Computed values

Q: What does HSE06 at r2SCAN's lattice give for F on C's site next to Si on C's site in 4H-SiC (P63mc) (4H polytype, charge -1, C1 symmetry) (remark: the structure may be metastable in r2SCAN)?
A: The fluorine–silicon bond distance in the defect center is 1.593 Å.